Simulation summary

compound & case & method & result \\
\hline
zinc blende ZnO with Ga on 12.5% of the cation sites and compensating vacancies on 6.25% of the cation sites & stress-free, one quasi-random Zn39Ga6O48 cell & r2SCAN+rVV10 & average effective coordination number of Zn 3.9; mean bond length at Zn sites 1.960 Å; average effective coordination number of Ga 3.9; mean bond length at Ga sites 1.855 Å; average effective coordination number of O 3.7; mean bond length at O sites 1.942 Å \\
zinc blende ZnS with Cd on 33.3% of the cation sites & stress-free, one quasi-random Zn32Cd16S48 cell & r2SCAN+rVV10 & average effective coordination number of Zn 4.0; mean bond length at Zn sites 2.337 Å; average effective coordination number of Cd 4.0; mean bond length at Cd sites 2.514 Å; average effective coordination number of S 3.9; mean bond length at S sites 2.381 Å \\
sulfur-substituted Zn0.67Mg0.33O in the wurtzite structure at an anion-site concentration of 8.33% & zero stress, one Zn32Mg16O44S4 special quasirandom structure (SQS) & r2SCAN+rVV10 & average effective coordination number of Zn 3.8; mean bond length at Zn sites 1.990 Å; average effective coordination number of Mg 4.0; mean bond length at Mg sites 1.972 Å; average effective coordination number of S 4.0; mean bond length at S sites 2.270 Å \\
Mg-doped rocksalt ZnS with 25% of the cation sites substituted & zero stress, one Zn36Mg12S48 special quasirandom structure (SQS) & r2SCAN+rVV10 & average effective coordination number of Zn 5.9; mean bond length at Zn sites 2.528 Å; average effective coordination number of Mg 6.0; mean bond length at Mg sites 2.573 Å; average effective coordination number of S 5.9; mean bond length at S sites 2.538 Å \\